Simulation summary

Q: What does r²SCAN give for KLiCdO2 (P3m1)?
A: The ΔH_f is -1.5 eV atom⁻¹.

Q: What does HSE06 give for tetragonal AuAl4Si (No. 123)?
A: The ΔH_f is -0.2 eV atom⁻¹.

Task: estimate the PBEsol result for TaWNiCu (Pmmm).
Answer: ΔH_f 0.1 eV atom⁻¹

Q: What does r²SCAN give for tetragonal HfV2N (No. 129)?
A: The ΔH_f is -1.0 eV atom⁻¹.

Q: What does HSE06 give for tetragonal Ta8CuRuRh2 (No. 139)?
A: The ΔH_f is -0.2 eV atom⁻¹.

Q: What does MACE-MPA-0 (machine-learned potential) give for rhombohedral Ce2TeH4 (No. 166)?
A: The ΔH_f is -0.8 eV atom⁻¹.

Task: estimate the SevenNet-0 (machine-learned potential) result for rhombohedral La3InS6 (No. 146).
Answer: ΔH_f -1.7 eV atom⁻¹

Task: estimate the PBEsol result for K2NaNbO4 (I-4).
Answer: ΔH_f -2.2 eV atom⁻¹

Task: estimate the MS0 result for tetragonal AuAgSn (No. 129).
Answer: ΔH_f -0.2 eV atom⁻¹

Task: estimate the PET-OMat-S (machine-learned potential) result for GeBi4STe6 (P-3m1) (remark: doubtful: it includes the strain energy of another functional's geometry).
Answer: ΔH_f -0.2 eV atom⁻¹

Task: estimate the MS-B86bl result for trigonal Hf6CNO (No. 149).
Answer: ΔH_f -1.2 eV atom⁻¹

Q: What does HSE06 give for tetragonal Ti4NiAu (No. 123)?
A: The ΔH_f is -0.3 eV atom⁻¹.

Q: What does PET-OMAD-S (machine-learned potential) give for Ta3Be2 (P4/mbm)?
A: The ΔH_f is -0.2 eV atom⁻¹.

Task: estimate the WC result for tetragonal LuSc2InN (No. 123).
Answer: ΔH_f -1.2 eV atom⁻¹

Q: What does r²SCAN give for SrFe2O6 (P-31m) (remark: not the ground state; doubtful)?
A: The ΔH_f is -1.8 eV atom⁻¹.

Task: estimate the LDA result for Ti3VC2N2 (R-3m) (remark: doubtful: it includes the strain energy of another functional's geometry).
Answer: ΔH_f -1.5 eV atom⁻¹

Q: What does r²SCAN+D3(BJ) give for monoclinic Ag2HfBr2Cl4 (No. 12)?
A: The ΔH_f is -1.4 eV atom⁻¹.

Task: estimate the BLYP result for hexagonal TiVC2 (No. 194).
Answer: ΔH_f -0.7 eV atom⁻¹

Q: What does rev-vdW-DF2 give for tetragonal HfInS (No. 129)?
A: The ΔH_f is -0.8 eV atom⁻¹.

Q: What does PET-OMat-S (machine-learned potential) give for tetragonal Ag2ZnGeSe4 (No. 121)?
A: The ΔH_f is -0.3 eV atom⁻¹.

Q: What does r²SCAN give for TaSiSb (P4/nmm)?
A: The ΔH_f is -0.3 eV atom⁻¹.

Q: What does HSE06 give for SrPb2SnTe4 (P4/mmm)?
A: The ΔH_f is -0.8 eV atom⁻¹.

Q: What does PBEsol give for monoclinic MgHgZnTe3 (No. 8)?
A: The ΔH_f is -0.4 eV atom⁻¹.

Q: What does HSE06 give for MoPtNi2 (Pmm2) (remark: doubtful: it includes the strain energy of another functional's geometry)?
A: The ΔH_f is 0.0 eV atom⁻¹.